DFT results

[r2SCAN+rVV10] AsCaCl6Tl (#149): energy separation between the two highest valence bands = 1.35 eV
[r2SCAN+rVV10 shifted to the HSE06 gap] Nb2S10Si (#18): theoretical absorption threshold measured from the band-gap energy = 0.03 eV, photon energy at which the direct absorption coefficient reaches 10 μm⁻¹ = 1.20 eV, direct absorption coefficient at 589 nm = 1.8 per μm, ideal PCE at 0.5 μm absorber thickness (direct transitions only) = 30.5 %
[r2SCAN meta-GGA] BIr2La2Si2 (#12): 450 nm reflectance = 44 %, 550 nm reflectance = 43 %, 633 nm reflectance = 44 %, 650 nm reflectance = 44 %
[r2SCAN meta-GGA] MgNbRhRu (#216): Im ε_inter at ħω = 3 eV = 26, Im ε_inter at ħω = 5 eV = 11